Simulation summary

[r²SCAN] LaScRuSi₂ in I4̄m2, No. 119: E_f = -0.79 eV atom⁻¹